First-principles data

According to HSE06 on r2SCAN geometries, a Zn atom (bonded to 3 O; to 4 O without the defect; 3.83 Å from the defect) at an O vacancy holding one H (charge -1; as H on metal; the missing O was bonded to 4 In; nearest metals In at 1.7 Å, In at 1.8 Å, In at 2.2 Å, In at 2.4 Å and Zn at 3.2 Å) in amorphous In-Ga-Zn oxide (In:Ga:Zn = 5:1:3) (remark: such values missed their lab check; a learned potential made the glass; it may ionize in a larger cell; metals trap two of the electrons, and in HSE06 such forms are almost never as stable as charge +1) has a ⁶⁷Zn NQCC (C_Q) of 46.6 MHz. According to HSE06 on r2SCAN geometries, MgZnO2 (Pmc21) with Al replacing 6.25% of the Zn atoms, i.e. 1.3×10²¹ Al atoms per cm³ (ordered alloy, periodically repeated neutral dopants, lattice constants fixed at the undoped r2SCAN values, no SOC) (remark: this method missed its lab check) has a theoretical change in the gap between the host-like VBM and CBM on doping of -0.156 eV. According to LAK on r2SCAN+rVV10 geometries, substitutionally Nb-doped HfS2 (P-3m1, 2.08% of Hf sites, 3.1×10²⁰ cm⁻³) (bulk layered crystal, periodic array of neutral dopants, at the undoped r2SCAN+rVV10 lattice, site symmetry 2/m, no spin-orbit coupling) (remark: not checked against measurements; another form is close in energy, and other methods may prefer it; one dopant per cell can't show mixed charge states) has a number of free carriers per dopant atom in the host bands of 0.00. At the rev-vdW-DF2 on r2SCAN+rVV10 geometries level, the reaction Hf-O + CH3OH → Hf-OCH3 + H-O of one molecule with one Hf-O bond in HfSiO4 in the amorphous state (attack at the Hf of one HfO6 unit, on a typical 2.11 Å bond whose leaving O is linked to 1 Si and 2 Hf at 92° and 135° to it) (remark: not checked against measurements; a learned potential made the glass; the search is unsure in glasses with a metal) shows an energy of the pre-reaction complex relative to the gas-phase molecule and the bare glass of 0.56 eV.